At the r²SCAN level, a pair made of a sulfur atom occupying a nitrogen lattice site and a germanium atom occupying an aluminum lattice site (SN–GeAl) in AlN (charge state 0) shows a net atomic charge from Bader analysis for one N atom 5.6 Å from the center of the defect of -2.42 e.

According to r²SCAN on r²SCAN+rVV10 geometries, an N atom (in NH3, which has no bond to the surface; bonded to 3 H; accepting an H bond from N, donating an H bond to N) of reacted NH2 (turned into NH3 (with H from the slab, with no bond to the surface)) on TiN(111) with a complete NH monolayer at the would-be N positions (adsorbed at an areal density of 1.08/nm²) (remark: an idealized termination; other products may be lower; a charge-transfer final state, so the main line may lie higher) has a QTAIM charge of N in the presence of the core hole, including the hole's charge of -1.36 e and an increase in the adsorbate's Bader electron population with the core hole (an overestimate of the charge transfer) of 0.60.